Simulation summary

ωB97M-V/SMD//B3LYP-D4 with no outer waters run on the aqueous equilibrium [Cd(H2O)7]²⁺ + C10H12N2O8⁴⁻ ⇌ [Cd(C10H12N2O8)(H2O)]²⁻ + 6 H2O, ligand, in any protonation state: ethylenediaminetetraacetate (remark: this method missed its lab check; the method's mean absolute error on like measurements is 9.3 log units) finished: log10 of the stability constant at 25 °C = 41.5, standard free energy of reaction (ΔG°_r, 25 °C) = -237.1 kJ mol⁻¹
RPBE//rev-vdW-DF2 run on HCN adsorbed on the Si-terminated NbSi₂(101̄2) surface precovered with 3.9 Si atoms/nm², 1.53 nm² cell (remark: the same calculation in rev-vdW-DF2 missed its lab check on clean surfaces; the search may have missed a lower arrangement of the layer; the clean surface was searched harder than the layer) finished: shift in adsorption energy vs. the clean surface (positive if weaker) = 0.69 eV
DD-PBE0 on HSE06 geometries run on sapphire (Al₂O₃), Mg–C complex (Mg_Al–C_Al), charge +2, spin 1, about C1 symmetry finished: total spin population on the Al atoms = -0.04 electrons, total spin population on the C atoms = 0.00 electrons, total spin population on the Mg atoms = 0.00 electrons, total spin population on the O atoms = 2.04 electrons
DD-r2SCAN run on rhombohedral LaAlO₃, N dopant on an O site, net spin 2 μB at charge +1 and 1 μB at charge 0 (remark: one charge is never the lowest (negative U); the spin is unsure) finished: ΔQ in the one-dimensional configuration coordinate diagram (+1/0) = 2.57 amu^½ Å, maximum ionic displacement between the +1 and 0 charge states = 0.12 angstrom
r2SCAN+rVV10 run on clean Ru(0001) surface, band of the bend of CH bonded to two C and Ru (the 5th highest in wavenumber of 6 such; 7 modes per cell) at the reacting site after the step RuCp2 → C10H9Ru* + H* (RuCp2 dissociates at a C-H bond of a ring), 1.0 nm² cell (remark: such values missed their lab check in r2SCAN+rVV10; the product may have lower forms) finished: harmonic vibrational frequency of the band's lowest mode = 819 1/cm, highest harmonic normal-mode frequency within the band = 908 1/cm
r2SCAN meta-GGA run on alpha-quartz GeO₂, vacancy–Cl complex (V_O–Cl_O), in the lowest form on its migration path (remark: the pair may not be bound; a rival form or path lies close; depends on the cell's size; not checked against measurements) finished: ΔV_rel (q = +3, EF = EV) = -3.5 Å3, Ω_rel for q = +3 with EF at the conduction-band minimum = 16.5 Å3
HSE06 ΔSCF on r2SCAN+rVV10 geometries run on clean, symmetrically dimerized (2×1) diamond(100) surface, surface C atom (bonded to H and 3 C; 0.1 Å above the adsorbate-free surface's top heavy atom) beside reacted H2O (split into OH (on C) and H (on C)), coverage 0.99 per nm² (remark: other products may be lower) finished: binding energy Eb of the carbon 1s level with respect to the vacuum level of the surface without adsorbates (calibrated to one measured line) = 290.53 eV, C 1s CLS relative to the substrate component = -0.47 eV
HSE06 hybrid DFT run on c-Si, Te–Se complex (Te_Si–Se_Si), net spin 1 μB at charge +1 and 0 μB at charge 0 (remark: depends on the cell's size; such energies were too low in their lab check) finished: vertical emission energy for radiative electron capture at charge state +1 = 0.08 eV, vertical absorption energy for exciting an electron from the defect at charge 0 to the conduction band = 0.11 eV, vertical luminescence energy for valence-band hole capture, initial defect charge 0 = 1.03 eV, vertical photoionisation energy for hole release from charge state +1 = 1.06 eV